First-principles data

Task: estimate the HSE03 result for LaPdAuAg (R3m).
Answer: density of electronic states g(E) within roughly 0.2 eV on either side of the Fermi level 0.360 states/eV per atom and average band velocity magnitude at EF 6.015 10⁵ m/s

Task: estimate the HSE06 result for Sn₃Ge₂C (I4̄m2).
Answer: density of electronic states g(E) within roughly 0.2 eV on either side of the Fermi level 0.049 states/eV per atom

Task: estimate the HSE06 result for ordered RuGe₀.₄Si₀.₆ (P4/mmm).
Answer: density of electronic states g(E) within roughly 0.2 eV on either side of the Fermi level 0.094 states/eV per atom

Q: What does HSE06 give for Sr2Au2CoO2S2 (I4/mmm)?
A: The density of electronic states g(E) within roughly 0.2 eV on either side of the Fermi level is 0.023 states/eV per atom, the spin polarisation in the vicinity of the Fermi level is 31.00 % and the maximum site-projected spin moment is 2.623 Bohr magnetons.

Q: What does SCAN+rVV10 give for MoCr₇ (I4/mmm) ((001) biaxial strain, ε = +2%)?
A: The density of electronic states g(E) within roughly 0.2 eV on either side of the Fermi level is 0.626 states/eV per atom, the strain energy is 16.83 meV/atom and the average in-plane stress (σxx + σyy)/2 (tensile > 0) is 11.21 GPa.

Q: What does LAK give for Au2Ag2SnSb (I4mm)?
A: The density of electronic states g(E) within roughly 0.2 eV on either side of the Fermi level is 0.337 states/eV per atom.

Task: estimate the HISS result for Hf₂SnSb₃ (P4̄m2) ((100)-plane biaxial strain: +2.25%, cell clamped out of plane).
Answer: density of electronic states g(E) within roughly 0.2 eV on either side of the Fermi level 0.328 states/eV per atom, strain energy 16.21 meV/atom and average in-plane stress (σxx + σyy)/2 (tensile > 0) 4.659 GPa

Q: What does LAK give for Cu₂Pt₃ (P3̄m1)?
A: The density of electronic states g(E) within roughly 0.2 eV on either side of the Fermi level is 1.288 states/eV per atom.

Q: What does PBEsol+D3(BJ) give for Sr₂MgAlIn₂ (Cm)?
A: The density of electronic states g(E) within roughly 0.2 eV on either side of the Fermi level is 0.435 states/eV per atom.

Task: estimate the r2SCAN+SOC result for Ru₅Ag₃ (Amm2) (constrained to the Ru₅Rh₃ lattice).
Answer: density of electronic states g(E) within roughly 0.2 eV on either side of the Fermi level 0.988 states/eV per atom

Task: estimate the LDA result for PdNiSi₂ (P4/mmm).
Answer: density of electronic states g(E) within roughly 0.2 eV on either side of the Fermi level 0.395 states/eV per atom and average band velocity magnitude at EF 6.283 10⁵ m/s

Task: estimate the MS1 result for CaZnAgIn (F-43m).
Answer: density of electronic states g(E) within roughly 0.2 eV on either side of the Fermi level 0.315 states/eV per atom and average band velocity magnitude at EF 9.454 10⁵ m/s

Task: estimate the HSE06 result for LaY₃ (P6̄m2) (constrained to the LaSc₃ lattice) (remark: doubtful: the k-mesh, or the interpolation on it, may be too coarse).
Answer: density of electronic states g(E) within roughly 0.2 eV on either side of the Fermi level 1.318 states/eV per atom and average band velocity magnitude at EF 2.565 10⁵ m/s

Q: What does HSE06 give for Ca₂Pd₂Li (Immm)?
A: The density of electronic states g(E) within roughly 0.2 eV on either side of the Fermi level is 0.322 states/eV per atom.

Task: estimate the HSE06 result for Nb₂MoRu (Fm3̄m).
Answer: density of electronic states g(E) within roughly 0.2 eV on either side of the Fermi level 0.284 states/eV per atom and average band velocity magnitude at EF 5.158 10⁵ m/s

Task: estimate the GGA-PBEsol result for LaMoGeN (P4/nmm).
Answer: density of electronic states g(E) within roughly 0.2 eV on either side of the Fermi level 0.445 states/eV per atom

Task: estimate the HSE06 result for Ta₃NbVN₅ (P3m1).
Answer: density of electronic states g(E) within roughly 0.2 eV on either side of the Fermi level 0.030 states/eV per atom

Q: What does AM05 give for CaAu2P4 (I4/mmm)?
A: The density of electronic states g(E) within roughly 0.2 eV on either side of the Fermi level is 0.354 states/eV per atom.

Q: What does r²SCAN give for Zr₆GaGe (P6̄m2) (remark: doubtful)?
A: The density of electronic states g(E) within roughly 0.2 eV on either side of the Fermi level is 0.552 states/eV per atom.

Q: What does r2SCAN-L give for V₃Re (Fm3̄m)?
A: The density of electronic states g(E) within roughly 0.2 eV on either side of the Fermi level is 1.010 states/eV per atom and the average band velocity magnitude at EF is 4.383 10⁵ m/s.

Task: estimate the LDA result for LaHfP₂ (R3̄m).
Answer: density of electronic states g(E) within roughly 0.2 eV on either side of the Fermi level 0.368 states/eV per atom and average band velocity magnitude at EF 6.455 10⁵ m/s

Task: estimate the GGA-PBEsol result for MnCo₄Ga₃ (R3̄m).
Answer: density of electronic states g(E) within roughly 0.2 eV on either side of the Fermi level 0.530 states/eV per atom, spin polarisation in the vicinity of the Fermi level 51.75 % and maximum site-projected spin moment 2.908 Bohr magnetons

Q: What does LDA give for Eu₄SSe₂Te (Cmmm)?
A: The density of electronic states g(E) within roughly 0.2 eV on either side of the Fermi level is 1.990 states/eV per atom, the spin polarisation in the vicinity of the Fermi level is 93.80 % and the maximum site-projected spin moment is 6.729 Bohr magnetons.

Task: estimate the HSE06 result for MgYAu₂Cd₂ (P3̄m1).
Answer: density of electronic states g(E) within roughly 0.2 eV on either side of the Fermi level 0.400 states/eV per atom